{"compound": "CaMgC2N4", "space_group": "P2/m, monoclinic", "method": "r2SCANh", "remark": "doubtful: it includes the strain energy of another functional's geometry", "enthalpy of mixing ΔH_mix from the R-3m end members MgCN2 and CaCN2 [meV atom⁻¹]": 31.16}